With HSE06, we obtain for θ-Al2Cu (I4/mcm) a ΔHf of -0.15 eV per atom. Measurements on it find a formation enthalpy of -9.75 kcal/mol (298 K).